r2SCAN predicts that the (10-11) surface of Ni3Pa (space group P63/mmc, #194) (spin-restricted) has a WF of 4.24 eV.
r2SCAN predicts that the (210) surface of Fe2Pd (space group Fd-3m) has a WF of 4.17 eV.
r2SCAN gives the (110) surface of Tc2NbGe (space group Fm-3m, #225) a WF of 4.34 eV.
r2SCAN predicts that the (110) surface of Co2FeSc (space group Fm-3m, #225) has a WF of 4.26 eV.